Computed values

otherwise clean Si(001)-2×1, reaction Ge2H5* → GeH2* + GeH3* (decomposition of an adsorbed fragment; the group's GeH3 moves to a surface Si atom that is bonded to its site, and its Ge atom bonds to a surface Si atom that is bonded to its site) at neighbouring atoms of two dimers in one row (Si-Ge2H5 and Si-H), 2.36 nm² cell
functional: r2SCAN+rVV10
remark: this method missed its lab check on barriers; a state with two lone dangling bonds may have a lower, spin-polarized form; other bonds change too; the reference surface relaxed to a lower form
forward reaction barrier, E<sub>a</sub>,fwd: 0.76 eV